Computed values

HSE06 hybrid DFT run on RbCoBiCl6(11-20) (#149), 10.0 Å thick layer finished: surface energy γ = 0.1 J/m^2
r²SCAN+SOC run on YScIr(001) (#62), 12.8 Å thick layer finished: surface energy γ = 1.2 J/m^2
HSE06 hybrid DFT run on Pd6AuSb2(010) (#12), 8.3 Å thick layer (remark: doubtful: it includes the strain energy of another functional's geometry) finished: surface energy γ = 1.1 J/m^2
DFT (PBEsol) run on Sc3RhAu2 (P4/mmm), (110) surface, 9.3 Å film finished: surface energy γ = 1.3 J/m^2
HSE06 hybrid DFT run on VMo6 (R-3m), (0001) surface, 18.8 Å film (remark: doubtful: it includes the strain energy of another functional's geometry) finished: surface energy γ = 3.3 J/m^2
r²SCAN+rVV10 run on Ti2MnIn (P4/mmm), (110) surface, 8.5 Å film finished: surface energy γ = 2.1 J/m^2
DFT-LDA run on BeCu2I4(101) (#121), 10.5 Å thick layer (remark: doubtful: it includes the strain energy of another functional's geometry) finished: surface energy γ = 0.2 J/m^2
vdW-DF-C09 run on CaLaCo4P4(101) (#123), 14.2 Å thick layer (remark: doubtful: it includes the strain energy of another functional's geometry) finished: surface energy γ = 1.7 J/m^2
PET-OMat-S (machine-learned potential) run on Ni3Cu(11-20) (#166), 7.4 Å thick layer finished: surface energy γ = 2.3 J/m^2
rMS-RPBEl run on Hf2TaMoSi2(110) (#26), 9.7 Å thick layer (remark: doubtful: it includes the strain energy of another functional's geometry) finished: surface energy γ = 2.9 J/m^2
r2SCAN meta-GGA run on Hf4CuP (P4/mcc), (101) surface, 6.0 Å film finished: surface energy γ = 2.0 J/m^2
r2SCAN meta-GGA run on SrBiO3(11-20) (#148), 9.1 Å thick layer finished: surface energy γ = 0.6 J/m^2